Calculated properties

Compound & System & Theory & Remark & log10 of net reaction events per site per second at 150 °C, disregarding competing reactions & log10 of net reaction events per site per second at 250 °C, disregarding competing reactions & log10 of net reaction events per site per second at 350 °C, disregarding competing reactions \\
\hline
a-SiO$_2$ with an OH site density of 4.1 sites/nm² & reaction [C6H4N3]* + HfCp(NMe2)3 → NMe2* + [C6H4N3]Hf(C5H5)(NMe2)2 (HfCp(NMe2)3 = (cyclopentadienyl)tris(dimethylamido)hafnium) at a full inhibitor layer of benzotriazole (bound by benzotriazole + OH* → C6H4N3* + H2O; 2.1 per nm²), less one molecule per cell,, supercell area 1.45 nm², p$_{gas}$ = 10 Pa & transition-state theory on r²SCAN+rVV10 & not checked against measurements; an unconfirmed saddle; one patch of a glass that a learned potential made; the reference layer relaxed to a lower form; the slab has a lower form; with estimated vibrations & -4.0 & -4.2 & -4.4 \\